CsRb<sub>2</sub>Au<sub>3</sub>P<sub>2</sub> (No. 166) / HSE06 / theoretical minimum direct band gap: 1.798 eV / direction-averaged hole mass m<sub>h</sub> (harmonic mean): 0.657 m_0